Calculated properties

Q: What does r2SCANh give for Lu15MgTi7TaO40 (#1)?
A: The magnetic moment per atom is 0.00 μ_B/atom.

Task: estimate the DFT (r2SCAN) result for Ca2MoRe2O12 (#15).
Answer: magnetic moment per atom 0.00 μ_B/atom

Q: What does r2SCAN+rVV10 give for SrZn4Se5 (#198)?
A: The magnetic moment per atom is 0.00 μ_B/atom.

Q: What does DFT (r2SCAN) give for MgRu30Zn4Si (#2)?
A: The magnetic moment per atom is 0.00 μ_B/atom.

Task: estimate the DFT (r2SCAN) result for Ca3ScAlSiS8 (#7).
Answer: magnetic moment per atom 0.00 μ_B/atom

Task: estimate the DFT (r2SCAN) result for scandium dioxide (#12).
Answer: magnetic moment per atom 0.00 μ_B/atom

Task: estimate the r2SCAN+rVV10 result for GaAl3P4 (#14).
Answer: magnetic moment per atom 0.00 μ_B/atom

Q: What does r2SCAN+rVV10 give for Hf16Ta4TlC16Sb8 (#160)?
A: The magnetic moment per atom is 0.00 μ_B/atom.